Relaxed structures from a DFT study of these cases:
- Mo(CO)6 adsorbed on a full inhibitor layer of hexanethiol (bound by HexSH → C6H13S* + ½ H2; 5.9 per nm²) on bare Mo(110)
- the reaction Mo(CO)6 → Mo(CO)5* + CO* at a full inhibitor layer of hexanethiol (bound by HexSH → C6H13S* + ½ H2; 5.9 per nm²) on bare Mo(110)
- the reaction [C6H13S]* + Mo(CO)6 → [C6H13S]Mo(CO)5* + CO at a full inhibitor layer of hexanethiol (bound by HexSH → C6H13S* + ½ H2; 5.9 per nm²) on bare Mo(110)
- Mo(CO)6 adsorbed on a full inhibitor layer of hexanethiol (bound by HexSH → C6H13S* + ½ H2; 5.9 per nm²), less one molecule per cell, on bare Mo(110)
- the reaction Mo(CO)6 → Mo(CO)5* + CO* at a full inhibitor layer of hexanethiol (bound by HexSH → C6H13S* + ½ H2; 5.9 per nm²), less one molecule per cell, on bare Mo(110)
- the reaction [C6H13S]* + Mo(CO)6 → [C6H13S]Mo(CO)5* + CO at a full inhibitor layer of hexanethiol (bound by HexSH → C6H13S* + ½ H2; 5.9 per nm²), less one molecule per cell, on bare Mo(110)

They can include metastable forms and reference structures, such as a clean host or a free molecule. Learned potentials proposed many of the starting structures, and made any amorphous part.

A slab (C60H117Mo89O6S9), relaxed in r2SCAN+rVV10 with the first 44 atoms held:
281
Lattice="12.9631 0 0 -6.1003 11.8623 0 0 0 35" pbc="T T F"
Mo 6.482 0 6
Mo 9.15 0.539 6
Mo 11.819 1.078 6
Mo 1.525 1.618 6
Mo 4.194 2.157 6
Mo 6.863 2.696 6
Mo 9.532 3.235 6
Mo -0.762 3.774 6
Mo 1.906 4.314 6
Mo 4.575 4.853 6
Mo 7.244 5.392 6
Mo -3.05 5.931 6
Mo -0.381 6.47 6
Mo 2.288 7.01 6
Mo 4.957 7.549 6
Mo 7.625 8.088 6
Mo -2.669 8.627 6
Mo 0 9.166 6
Mo 2.669 9.706 6
Mo 5.338 10.245 6
Mo -4.957 10.784 6
Mo -2.288 11.323 6
Mo 0 0 8.223
Mo 2.669 0.539 8.223
Mo 5.338 1.078 8.223
Mo 8.007 1.618 8.223
Mo 10.676 2.157 8.223
Mo 0.381 2.696 8.223
Mo 3.05 3.235 8.223
Mo 5.719 3.774 8.223
Mo 8.388 4.314 8.223
Mo -1.906 4.853 8.223
Mo 0.763 5.392 8.223
Mo 3.431 5.931 8.223
Mo 6.1 6.47 8.223
Mo 8.769 7.01 8.223
Mo -1.525 7.549 8.223
Mo 1.144 8.088 8.223
Mo 3.813 8.627 8.223
Mo 6.482 9.166 8.223
Mo -3.813 9.706 8.223
Mo -1.144 10.245 8.223
Mo 1.525 10.784 8.223
Mo 4.194 11.323 8.223
Mo 9.16 0.516 10.437
Mo 4.216 2.126 10.441
Mo -0.739 3.751 10.436
Mo 4.558 4.866 10.44
Mo 7.268 5.373 10.422
Mo -0.395 6.49 10.434
Mo 2.303 6.997 10.423
Mo 7.616 8.107 10.443
Mo -2.654 8.622 10.428
Mo 2.659 9.715 10.45
Mo 5.353 10.235 10.445
Mo 11.823 1.085 10.461
Mo 1.535 1.619 10.452
Mo 6.875 2.694 10.468
Mo 9.522 3.234 10.475
Mo 1.917 4.311 10.461
Mo -3.048 5.931 10.452
Mo 4.949 7.549 10.451
Mo -0.013 9.17 10.462
Mo -4.97 10.79 10.469
Mo -2.288 11.336 10.46
Mo 0.4 11.858 10.458
Mo 6.104 6.476 12.549
Mo 12.958 -0.001 12.598
Mo 7.982 1.651 12.628
Mo 10.683 2.137 12.645
Mo 3.026 3.264 12.59
Mo 5.719 3.806 12.569
Mo -1.878 4.879 12.554
Mo 0.761 5.429 12.571
Mo 8.75 7.052 12.561
Mo 1.122 8.098 12.57
Mo 3.778 8.646 12.562
Mo -3.835 9.733 12.583
Mo -1.162 10.254 12.591
Mo 4.155 11.356 12.612
Mo 2.675 0.553 12.686
Mo 5.277 1.093 12.672
Mo 0.344 2.7 12.69
Mo -1.544 7.545 12.742
Mo 6.453 9.155 12.729
Mo 1.514 10.803 12.7
Mo 8.436 4.378 12.76
Mo 3.462 5.971 12.769
S 7.119 3.062 14.394
S 2.124 4.568 14.386
S 9.878 5.853 14.379
S 4.879 7.374 14.395
S -0.197 8.808 14.445
S -5.187 10.317 14.48
S 2.831 11.657 14.626
S 3.92 1.214 14.709
S -1.051 2.661 14.71
H 11.694 0.368 15.53
H 2.636 9.445 15.621
H -2.364 10.816 15.614
H -0.142 6.888 15.834
H 7.808 8.302 15.756
H 5.079 5.604 15.941
C 11.985 1.318 15.986
H 2.15 2.906 16.031
H 10.064 4.207 16.046
C 2.889 10.428 16.028
C -2.098 11.787 16.041
H 7.097 1.44 16.081
C 2.211 3.99 16.142
C 10.031 5.294 16.143
C 5.058 6.683 16.117
C -0.069 7.948 16.095
C 7.895 9.346 16.072
C 7.196 2.524 16.162
H 0.065 1.247 16.31
H 0.95 8.145 16.436
H -4.046 9.514 16.423
H 3.932 10.412 16.357
H -1.054 11.747 16.368
H 8.21 2.746 16.499
H 3.218 4.234 16.487
H -1.943 5.626 16.466
H 6.049 6.996 16.453
H 5.156 2.992 16.626
H 0.157 4.398 16.599
H 10.035 1.727 16.743
H 7.96 5.545 16.651
H 2.993 6.878 16.664
H -2.101 8.204 16.733
H 5.869 9.562 16.732
H 2.043 0.318 16.809
H 0.926 10.841 16.776
C 11.063 1.721 17.124
C 6.142 3.087 17.094
C 1.138 4.498 17.08
C 8.944 5.743 17.094
C 3.979 7.08 17.101
C -1.091 8.366 17.129
C 6.879 9.731 17.124
C 1.96 10.876 17.141
C 3.08 0.356 17.169
H 6.316 4.151 17.282
H 1.284 5.559 17.306
H 9.005 6.823 17.262
H 4.023 8.157 17.29
H -1.001 9.439 17.326
H 6.955 10.803 17.333
H 8.268 0.064 17.376
H 3.28 1.409 17.404
H 11.292 2.754 17.417
H 0.981 2.62 18.106
H 4.78 11.667 18.104
H 5.973 1.248 18.191
H 8.968 3.918 18.234
H 4.048 5.238 18.213
H -1.016 6.511 18.223
H 6.976 7.869 18.209
H 1.885 9.005 18.221
H -3.078 10.345 18.245
C 11.142 0.838 18.361
C 6.182 2.304 18.406
C 1.18 3.669 18.362
C 9.093 4.992 18.419
C 4.147 6.312 18.411
C -0.9 7.582 18.427
C 7.079 8.94 18.416
C 2.085 10.062 18.424
C -2.885 11.404 18.449
H 12.179 0.809 18.721
H 7.205 2.328 18.806
H 2.199 3.688 18.769
H 10.123 5.111 18.779
H 5.172 6.453 18.776
H 0.134 7.708 18.771
H 8.111 9.078 18.764
H 3.122 10.11 18.78
H -1.847 11.46 18.803
H 9.192 1.308 19.134
H 4.194 2.745 19.107
H -0.813 4.101 19.05
H 7.102 5.335 19.169
H 2.145 6.608 19.158
H -2.884 7.897 19.202
H 5.088 9.209 19.187
H 0.115 10.476 19.18
H -4.858 11.801 19.203
C 0.211 4.107 19.447
C 2.28 0.028 19.549
C 10.234 1.333 19.48
C 5.224 2.79 19.484
C 8.138 5.424 19.522
C 3.177 6.708 19.517
C -1.846 7.986 19.549
C 6.122 9.332 19.534
C 1.154 10.555 19.525
H 2.447 1.099 19.72
H 10.455 2.388 19.684
H 5.421 3.844 19.71
H 0.418 5.143 19.738
H 8.291 6.486 19.747
H 1.331 11.624 19.698
H 3.311 7.767 19.762
H -1.697 9.045 19.791
H 6.24 10.398 19.758
H 0.107 2.169 20.359
H 5.177 0.907 20.51
H 8.188 3.539 20.547
H 3.231 4.809 20.518
H -1.8 6.089 20.549
H 4.07 11.336 20.549
H 6.212 7.454 20.57
C 0.282 3.204 20.672
H 1.149 8.731 20.663
H -3.786 10.063 20.676
C 10.355 0.531 20.768
C 5.334 1.962 20.76
C 8.315 4.6 20.792
C 3.361 5.866 20.774
C -1.662 7.145 20.806
C 6.325 8.518 20.805
C 1.305 9.801 20.839
C -3.662 11.136 20.862
H 11.389 0.588 21.129
H 6.361 2.032 21.139
H 1.3 3.228 21.078
H 9.348 4.706 21.144
H 4.396 5.968 21.12
H 7.359 8.642 21.149
H -0.626 7.239 21.154
H 2.338 9.901 21.193
H -2.636 11.262 21.226
H -1.727 3.617 21.37
H 8.368 0.944 21.522
H 3.328 2.324 21.5
H 6.321 4.883 21.593
H 1.369 6.11 21.598
H -3.651 7.478 21.598
H 4.329 8.776 21.607
H -0.691 10.148 21.605
H -5.674 11.45 21.598
C -0.708 3.58 21.761
C 9.406 0.999 21.862
C 4.36 2.378 21.853
C 7.361 4.981 21.915
C 2.412 6.235 21.904
C -2.612 7.523 21.933
C 5.367 8.895 21.926
C 0.347 10.285 21.919
C -4.643 11.585 21.936
H 9.604 2.035 22.145
H 0.49 11.349 22.125
H 1.591 0.78 22.178
H 4.541 3.404 22.181
H -0.483 4.565 22.179
H 7.513 6.016 22.23
H 2.539 7.275 22.211
H 5.501 9.936 22.23
H -2.422 8.538 22.29
H -0.698 2.854 22.577
H 4.44 1.73 22.729
H 9.491 0.384 22.761
H 7.502 4.343 22.789
H 2.577 5.605 22.782
H -2.514 6.846 22.786
H 5.516 8.267 22.808
H 0.484 9.739 22.853
H -4.52 11.013 22.858
O 0.155 7.4 23.937
O 1.745 3.124 24.013
O 10.139 4.066 24.233
C 0.039 6.491 24.622
C 1.034 3.746 24.657
C -1.873 4.336 24.806
Mo -0.192 4.875 25.86
C 1.465 5.459 26.925
C -0.441 3.253 27.101
C -1.371 6.012 27.101
O 2.385 5.793 27.512
O -0.58 2.348 27.783
O -2.021 6.65 27.789

A slab (C60H117Mo89O6S9), relaxed in r2SCAN+rVV10 with the first 44 atoms held:
281
Lattice="12.9631 0 0 -6.1003 11.8623 0 0 0 35" pbc="T T F"
Mo 6.482 0 6
Mo 9.15 0.539 6
Mo 11.819 1.078 6
Mo 1.525 1.618 6
Mo 4.194 2.157 6
Mo 6.863 2.696 6
Mo 9.532 3.235 6
Mo -0.762 3.774 6
Mo 1.906 4.314 6
Mo 4.575 4.853 6
Mo 7.244 5.392 6
Mo -3.05 5.931 6
Mo -0.381 6.47 6
Mo 2.288 7.01 6
Mo 4.957 7.549 6
Mo 7.625 8.088 6
Mo -2.669 8.627 6
Mo 0 9.166 6
Mo 2.669 9.706 6
Mo 5.338 10.245 6
Mo -4.957 10.784 6
Mo -2.288 11.323 6
Mo 0 0 8.223
Mo 2.669 0.539 8.223
Mo 5.338 1.078 8.223
Mo 8.007 1.618 8.223
Mo 10.676 2.157 8.223
Mo 0.381 2.696 8.223
Mo 3.05 3.235 8.223
Mo 5.719 3.774 8.223
Mo 8.388 4.314 8.223
Mo -1.906 4.853 8.223
Mo 0.763 5.392 8.223
Mo 3.431 5.931 8.223
Mo 6.1 6.47 8.223
Mo 8.769 7.01 8.223
Mo -1.525 7.549 8.223
Mo 1.144 8.088 8.223
Mo 3.813 8.627 8.223
Mo 6.482 9.166 8.223
Mo -3.813 9.706 8.223
Mo -1.144 10.245 8.223
Mo 1.525 10.784 8.223
Mo 4.194 11.323 8.223
Mo 9.16 0.516 10.437
Mo 4.216 2.127 10.44
Mo -0.739 3.751 10.436
Mo 4.559 4.866 10.441
Mo 7.268 5.373 10.422
Mo -0.394 6.491 10.435
Mo 2.303 6.996 10.423
Mo 7.615 8.107 10.443
Mo -2.655 8.621 10.429
Mo 5.353 10.236 10.446
Mo 11.824 1.085 10.46
Mo 1.536 1.619 10.452
Mo 6.875 2.694 10.467
Mo 9.523 3.234 10.475
Mo 1.917 4.311 10.46
Mo -3.048 5.932 10.452
Mo 4.948 7.549 10.452
Mo -0.013 9.17 10.463
Mo 2.659 9.715 10.451
Mo -4.97 10.791 10.47
Mo -2.289 11.334 10.46
Mo 0.4 11.857 10.459
Mo 6.104 6.477 12.549
Mo 12.959 0 12.599
Mo 7.982 1.651 12.625
Mo 10.683 2.137 12.643
Mo 3.028 3.265 12.588
Mo 5.719 3.804 12.571
Mo -1.879 4.878 12.553
Mo 0.76 5.429 12.572
Mo 8.748 7.052 12.562
Mo 1.121 8.099 12.572
Mo 3.778 8.646 12.562
Mo -3.835 9.732 12.583
Mo -1.162 10.253 12.592
Mo 4.156 11.357 12.613
Mo 2.674 0.553 12.685
Mo 5.276 1.092 12.67
Mo 0.345 2.702 12.691
Mo -1.544 7.544 12.742
Mo 6.453 9.155 12.727
Mo 1.514 10.805 12.7
Mo 8.436 4.377 12.759
Mo 3.462 5.97 12.768
S 7.123 3.06 14.394
S 2.121 4.564 14.385
S 9.876 5.851 14.379
S 4.877 7.371 14.396
S -0.2 8.801 14.449
S -5.186 10.315 14.482
S 2.832 11.648 14.629
S 3.921 1.209 14.708
S -1.052 2.657 14.711
H 11.689 0.363 15.527
H 2.634 9.433 15.617
H -2.364 10.81 15.609
H 7.797 8.292 15.747
H -0.148 6.877 15.836
H 5.066 5.592 15.932
C 11.982 1.311 15.985
H 2.138 2.895 16.024
H 10.074 4.206 16.046
C 2.891 10.414 16.026
C -2.097 11.779 16.038
H 7.14 1.448 16.09
C 2.205 3.979 16.139
C 10.033 5.292 16.143
C 5.051 6.67 16.114
C -0.072 7.937 16.097
C 7.891 9.334 16.068
C 7.212 2.534 16.166
H 0.062 1.238 16.308
H 0.949 8.131 16.436
H -4.048 9.493 16.419
H 3.935 10.394 16.353
H -1.053 11.738 16.364
H 8.22 2.783 16.502
H 3.215 4.215 16.485
H -1.943 5.632 16.466
H 6.045 6.975 16.452
H 5.162 2.968 16.618
H 0.154 4.394 16.601
H 10.033 1.721 16.744
H 7.961 5.526 16.653
H 2.988 6.868 16.663
H -2.102 8.196 16.741
H 5.867 9.555 16.733
H 2.044 0.311 16.805
H 0.93 10.834 16.775
C 11.061 1.714 17.124
C 6.144 3.078 17.092
C 1.136 4.489 17.08
C 8.943 5.734 17.094
C 3.974 7.068 17.1
C -1.09 8.356 17.134
C 6.879 9.72 17.123
C 1.965 10.865 17.14
C 3.081 0.347 17.166
H 6.299 4.145 17.281
H 1.287 5.549 17.307
H 8.994 6.816 17.259
H 4.021 8.144 17.29
H -0.998 9.43 17.33
H 6.959 10.791 17.334
H 8.277 0.052 17.374
H 3.281 1.4 17.403
H 11.291 2.746 17.419
H 0.975 2.609 18.103
H 4.777 11.658 18.102
H 5.984 1.239 18.189
H 8.986 3.914 18.24
H 4.041 5.224 18.21
H -1.013 6.503 18.23
H 6.971 7.855 18.204
H 1.882 8.995 18.221
H -3.081 10.335 18.239
C 11.141 0.828 18.359
C 6.187 2.296 18.404
C 1.177 3.657 18.36
C 9.1 4.989 18.421
C 4.142 6.297 18.409
C -0.897 7.574 18.432
C 7.078 8.926 18.413
C 2.087 10.052 18.423
C -2.885 11.393 18.444
H 12.179 0.797 18.717
H 7.209 2.326 18.805
H 2.198 3.673 18.767
H 10.129 5.119 18.781
H 5.169 6.436 18.773
H 0.137 7.7 18.776
H 8.111 9.06 18.76
H 3.124 10.096 18.778
H -1.848 11.445 18.798
H 9.194 1.302 19.138
H 4.197 2.732 19.102
H -0.813 4.092 19.054
H 7.106 5.323 19.167
H 2.142 6.596 19.159
H -2.881 7.888 19.211
H 5.089 9.199 19.186
H 0.119 10.475 19.18
H -4.857 11.793 19.2
C 0.211 4.096 19.449
C 2.282 0.016 19.546
C 10.237 1.323 19.481
C 5.226 2.777 19.481
C 8.14 5.416 19.523
C 3.175 6.694 19.517
C 6.124 9.319 19.532
C 1.159 10.551 19.523
C -1.842 7.978 19.557
H 2.452 1.086 19.72
H 10.461 2.377 19.688
H 5.421 3.832 19.709
H 0.42 5.132 19.739
H 8.289 6.478 19.75
H 1.341 11.62 19.693
H 3.31 7.754 19.762
H -1.694 9.037 19.797
H 6.244 10.385 19.757
H 0.108 2.158 20.359
H 5.174 0.894 20.505
H 8.191 3.53 20.546
H 3.229 4.795 20.517
H 4.07 11.322 20.545
H -1.794 6.081 20.557
H 6.21 7.441 20.568
C 0.285 3.193 20.672
H 1.149 8.73 20.666
H -3.791 10.048 20.667
C 10.358 0.516 20.767
C 5.334 1.948 20.756
C 8.316 4.591 20.792
C 3.359 5.852 20.773
C -1.656 7.137 20.814
C 6.325 8.504 20.803
C 1.309 9.8 20.84
C -3.662 11.119 20.857
H 11.393 0.569 21.125
H 6.362 2.014 21.134
H 1.305 3.216 21.075
H 9.347 4.698 21.147
H 4.395 5.954 21.119
H 7.36 8.627 21.146
H -0.619 7.231 21.159
H 2.343 9.898 21.192
H -2.635 11.241 21.22
H -1.722 3.607 21.377
H 8.374 0.935 21.526
H 3.33 2.314 21.498
H 6.319 4.876 21.585
H 1.368 6.099 21.598
H -3.643 7.47 21.61
H 4.33 8.764 21.607
H -0.684 10.157 21.607
H -5.671 11.44 21.597
C -0.702 3.568 21.764
C 9.412 0.984 21.864
C 4.363 2.366 21.85
C 7.358 4.97 21.912
C 2.41 6.22 21.904
C -2.603 7.515 21.943
C 5.369 8.882 21.925
C 0.355 10.292 21.919
C -4.64 11.569 21.933
H 0.501 11.356 22.119
H 1.599 0.762 22.179
H 9.616 2.018 22.151
H 4.547 3.392 22.177
H -0.474 4.553 22.184
H 7.511 6.004 22.231
H 2.54 7.26 22.214
H 5.504 9.923 22.228
H -2.412 8.531 22.299
H -0.69 2.841 22.579
H 4.443 1.718 22.726
H 9.497 0.365 22.76
H 7.492 4.328 22.785
H 2.574 5.588 22.78
H -2.503 6.839 22.795
H 5.518 8.255 22.807
H 0.492 9.75 22.854
H -4.517 10.993 22.854
O 0.162 7.403 23.946
O 1.713 3.124 24.053
O 10.113 4.066 24.191
C 0.02 6.497 24.628
C 0.994 3.748 24.685
C -1.909 4.342 24.779
Mo -0.25 4.884 25.864
C 1.385 5.459 26.967
C -0.533 3.267 27.104
C -1.456 6.027 27.072
O 2.296 5.784 27.575
O -2.121 6.668 27.743
O -0.691 2.366 27.787

A slab (C54H104Mo89O6S8), relaxed in r2SCAN+rVV10 with the first 44 atoms held:
261
Lattice="12.9631 0 0 -6.1003 11.8623 0 0 0 35" pbc="T T F"
Mo 6.482 0 6
Mo 9.15 0.539 6
Mo 11.819 1.078 6
Mo 1.525 1.618 6
Mo 4.194 2.157 6
Mo 6.863 2.696 6
Mo 9.532 3.235 6
Mo -0.762 3.774 6
Mo 1.906 4.314 6
Mo 4.575 4.853 6
Mo 7.244 5.392 6
Mo -3.05 5.931 6
Mo -0.381 6.47 6
Mo 2.288 7.01 6
Mo 4.957 7.549 6
Mo 7.625 8.088 6
Mo -2.669 8.627 6
Mo 0 9.166 6
Mo 2.669 9.706 6
Mo 5.338 10.245 6
Mo -4.957 10.784 6
Mo -2.288 11.323 6
Mo 0 0 8.223
Mo 2.669 0.539 8.223
Mo 5.338 1.078 8.223
Mo 8.007 1.618 8.223
Mo 10.676 2.157 8.223
Mo 0.381 2.696 8.223
Mo 3.05 3.235 8.223
Mo 5.719 3.774 8.223
Mo 8.388 4.314 8.223
Mo -1.906 4.853 8.223
Mo 0.763 5.392 8.223
Mo 3.431 5.931 8.223
Mo 6.1 6.47 8.223
Mo 8.769 7.01 8.223
Mo -1.525 7.549 8.223
Mo 1.144 8.088 8.223
Mo 3.813 8.627 8.223
Mo 6.482 9.166 8.223
Mo -3.813 9.706 8.223
Mo -1.144 10.245 8.223
Mo 1.525 10.784 8.223
Mo 4.194 11.323 8.223
Mo 11.805 1.106 10.431
Mo 4.217 2.127 10.432
Mo -0.737 3.751 10.441
Mo 4.556 4.86 10.449
Mo 7.265 5.378 10.437
Mo -3.037 5.934 10.45
Mo -0.394 6.488 10.432
Mo 2.31 6.99 10.422
Mo 7.605 8.113 10.43
Mo -2.649 8.614 10.435
Mo 2.656 9.719 10.446
Mo 5.356 10.238 10.445
Mo -2.312 11.333 10.435
Mo 6.492 0.007 10.496
Mo 9.145 0.528 10.454
Mo 1.548 1.613 10.466
Mo 6.875 2.713 10.467
Mo 9.51 3.235 10.493
Mo 1.916 4.304 10.457
Mo 4.955 7.552 10.461
Mo -0.008 9.164 10.45
Mo -4.974 10.784 10.454
Mo 12.942 0.014 12.585
Mo 5.255 1.045 12.592
Mo 10.697 2.158 12.645
Mo 3.054 3.204 12.629
Mo 5.705 3.75 12.586
Mo -1.871 4.872 12.566
Mo 0.785 5.419 12.561
Mo 6.122 6.486 12.558
Mo 8.744 7.062 12.566
Mo 1.153 8.066 12.553
Mo 3.802 8.641 12.568
Mo -3.823 9.697 12.563
Mo -1.178 10.276 12.605
Mo 4.201 11.345 12.585
Mo 2.674 0.56 12.657
Mo 0.348 2.702 12.711
Mo 8.432 4.384 12.724
Mo 1.481 10.76 12.723
Mo 8.007 1.619 12.762
Mo 3.465 5.953 12.758
Mo -1.521 7.558 12.765
Mo 6.459 9.163 12.758
S -2.959 6.069 14.346
S 7.123 3.219 14.414
S 2.09 4.518 14.373
S 4.855 7.375 14.385
S -0.101 8.997 14.354
S -5.101 10.622 14.363
S 2.812 11.853 14.45
S -1.109 2.846 14.679
H 11.602 0.641 15.709
H 2.585 10.072 16
C 11.812 1.641 16.097
H 4.683 5.726 16.085
H 1.806 2.999 16.163
C 7.065 3.575 16.223
C 1.969 4.08 16.178
C -2.973 5.896 16.191
C 4.772 6.813 16.161
H -0.123 7.567 16.237
C -0.14 8.659 16.173
C -5.025 10.689 16.218
C 2.69 11.149 16.155
H 4.934 3.39 16.305
H -0.062 4.728 16.346
H 7.115 4.664 16.278
H 9.896 4.819 16.348
H 7.937 6.499 16.336
H -2.25 8.923 16.332
H 2.701 7.312 16.373
H 5.82 10.353 16.382
H -1.983 6.206 16.535
H -4.086 10.203 16.49
H 0.607 11.544 16.459
H -4.944 11.752 16.454
H -0.158 1.65 16.554
H 9.776 2.057 16.563
H 2.955 4.274 16.605
H 5.743 7.056 16.599
H 0.797 9.042 16.582
H 3.661 11.341 16.618
H 7.972 3.162 16.673
H 6.803 8.966 16.813
H -1.329 10.339 16.794
H 5.778 1.969 16.874
C 5.802 3.063 16.889
C 0.866 4.805 16.923
C 8.874 6.651 16.884
C 3.633 7.433 16.939
H -3.899 7.728 16.851
C -1.349 9.246 16.865
C 6.74 10.056 16.901
H 7.773 0.971 16.982
H 1.111 5.869 17.003
H 3.806 8.51 17.035
C 1.561 11.745 16.961
C 10.753 2.168 17.05
H 10.913 3.246 17.159
H 0.43 3.146 18.226
H 3.268 5.742 18.226
C 5.725 3.586 18.32
C 0.673 4.212 18.318
H 5.698 4.683 18.294
H 8.574 5.083 18.317
C 8.745 6.167 18.327
C 3.502 6.809 18.326
C -1.39 8.799 18.323
H 10.519 0.495 18.409
C 10.71 1.572 18.45
H -1.458 7.704 18.355
H 1.437 10.12 18.372
C 6.674 10.48 18.367
C 1.546 11.21 18.388
H 6.639 11.574 18.409
H 3.605 3.321 18.612
H -1.364 4.846 18.618
H 6.682 6.694 18.623
H 4.557 10.161 18.624
H 1.489 7.482 18.692
H -3.483 9.131 18.671
H 8.665 2.11 18.814
H 6.653 3.328 18.849
H 9.703 6.313 18.842
H 4.474 6.852 18.833
H -0.438 9.05 18.805
H -0.526 11.628 18.783
H 11.69 1.687 18.93
H 1.622 4.251 18.865
H 7.605 10.202 18.875
H 2.518 11.406 18.856
C 4.54 3.083 19.133
C -0.404 4.902 19.146
C 7.641 6.825 19.14
C -2.528 9.386 19.143
C 5.492 9.913 19.143
H -2.472 10.482 19.136
H 4.57 1.989 19.206
H -0.169 5.969 19.239
C 2.458 7.478 19.209
H 7.806 7.906 19.198
H 5.545 8.818 19.159
C 0.449 11.816 19.249
H 6.667 1.043 19.272
C 9.641 2.254 19.294
H 9.818 3.337 19.286
H 2.73 8.529 19.354
H -0.76 3.224 20.431
H 4.464 4.784 20.434
H 2.035 5.751 20.411
C 4.52 3.694 20.529
C -0.555 4.294 20.536
H 7.368 5.16 20.457
C 7.539 6.239 20.543
H 5.393 11.54 20.533
O 0.919 0.995 20.637
C 2.304 6.801 20.565
H -2.59 7.78 20.56
C -2.515 8.873 20.578
H 0.358 10.181 20.63
C 5.436 10.447 20.57
H 9.419 0.688 20.749
C 9.559 1.774 20.735
C 0.446 11.272 20.671
H 10.357 4.923 20.841
H 2.41 3.399 20.927
H 5.472 6.777 20.887
H 3.314 10.167 20.902
H 7.48 2.308 20.992
H 5.475 3.487 21.025
H 0.307 7.547 20.951
H -1.545 9.101 21.032
H -4.607 9.209 21.03
H 0.399 4.369 21.068
H 8.503 6.355 21.053
H 3.273 6.786 21.076
H 6.377 10.204 21.076
H 1.414 11.477 21.141
H -1.64 11.708 21.064
H 10.518 1.96 21.233
C 3.376 3.196 21.397
C -1.649 4.945 21.369
C 6.439 6.863 21.387
C -3.624 9.443 21.446
C 4.264 9.919 21.381
H 3.444 2.117 21.546
C 8.433 2.445 21.509
C 1.272 7.471 21.46
H 4.308 8.833 21.482
H -3.551 10.531 21.519
C -0.663 11.849 21.535
H 8.605 3.52 21.601
H -1.413 5.99 21.583
H 6.625 7.924 21.565
H 5.577 1.06 21.688
H 1.584 8.483 21.727
C 0.736 0.977 21.766
H -1.788 4.436 22.325
H 3.379 3.675 22.378
H 6.352 6.376 22.361
H 1.118 6.912 22.385
H 4.245 10.346 22.387
H 8.327 2.035 22.514
H -3.589 9.036 22.458
H -0.695 11.378 22.518
Mo 0.507 0.966 23.811
O 10.279 1.043 23.847
C 11.42 1.051 23.77
C 0.655 3.015 23.809
O 0.744 4.155 23.821
C 7.169 10.783 23.824
O 7.014 9.65 23.852
C 2.543 0.815 24.036
O 3.669 0.733 24.214
C 0.369 0.991 25.859
O 0.301 1.008 26.999
